DFT results

compound & symmetry & system & theory & result & measured \\
\hline
Ga2Al4NP5 & P3m1 & - & GGA-PBEsol & lattice constant a 3.758 Å; lattice constant c 18.44 Å; density 3.064 g/cm³; mean distance to the nearest neighbour 2.246 Å & - \\
Zr$_{2}$TiPtSi$_{4}$ & Pm & ε$_{biax}$ = -1% in the (100) plane & r²SCAN & lattice constant a 5.294 Å; lattice constant b 3.769 Å; lattice constant c 6.433 Å; density 6.997 g/cm³; mean distance to the nearest neighbour 2.530 Å; shortest distance from Si to its first shell of neighbours 2.428 Å & - \\
wurtzite lithium bromide & - & [1$\bar{1}$00] axis strained uniaxially by -4.5% & GGA-PBEsol & lattice constant a 4.025 Å; lattice constant c 6.677 Å; density 2.978 g/cm³; mean distance to the nearest neighbour 2.498 Å; shortest distance from Li to its first shell of neighbours 2.498 Å; longest distance from Li to its first shell of neighbours 2.516 Å & unstrained LiBr (cubic, Fm-3m): density 3.46 g/cm³ (298 K) \\
lanthanum zinc titanate & Fm$\bar{3}$m & - & GGA-PBEsol & lattice constant a 7.816 Å; density 6.775 g/cm³; mean distance to the nearest neighbour 2.090 Å & - \\